Computed values

Compound  Case  Method  Remark  d(Cl_ads–H_surf), shortest [angstrom]  d(Mo_ads–O_surf), shortest [angstrom]  Height of the precursor Mo atom above the topmost heavy atom of the undisturbed layer [angstrom]  net QTAIM (Bader) charge of the adsorbed species [e]
OH-terminated amorphous Al2O3 (7.2 OH nm⁻²)  MoCl5 adsorbed on a full inhibitor layer of pinacolborane (bound by HBpin + H* → BC6H12O2* + H2; 2.7 per nm²), less one molecule per cell,, 1.11 nm² cell  r²SCAN+rVV10  one patch of a glass that a learned potential made; the slab has a lower form  2.44  2.24  -1.3  -0.14